Simulation summary

formula, symmetry, method, crystallographic density Dx [g/cm³], average distance from each atom to its closest neighbor [angstrom], unit-cell parameter a [angstrom], average In-site bond length (12 nearest neighbors) [angstrom]
cubic ordered Ba0.5Sr0.5In3, Fm-3m, r²SCAN, 6.402, 3.473, 9.824, 3.473